DFT results

crystal & symmetry & system & functional & energy of substitution [eV] \\
\hline
Ti2CoCu & Fm-3m & Cd substituting for Cu, 1 in 8 & hybrid DFT (HSE06) & 1.19 \\
tetragonal YPt3As (yttrium platinum arsenide) & I4mm & nickel atom occupying a platinum lattice site (8-fold site), 1 in 15 & DFT (r2SCAN) & 0.32 \\
Fe3Al & Fm-3m & Au substituting for Al, 1 in 8 & SevenNet-l3i5 (machine-learned potential) & 1.87 \\
orthorhombic La2Ir3AgSb4 (lanthanum iridium silver antimonide) & C222 & arsenic atom occupying an antimony lattice site (site 3 of 3), 1 in 12 & DFT-PBEsol & -0.15 \\